DFT results

altaite (lead(II) telluride), (001)-oriented surface, 13.1 Å thick film / DFT-HSE06 / ionisation energy 4.99 eV [experimental value: PbTe (Fm-3m): ionisation energy = 5 eV (sum of gap and electron affinity)]
ZnAl2O4 spinel (Fd-3m), Sn substituting for Al, 1 in 8 / r2SCAN+rVV10 (remark: doubtful: it includes the strain energy of another functional's geometry) / energy of substitution 7.09 eV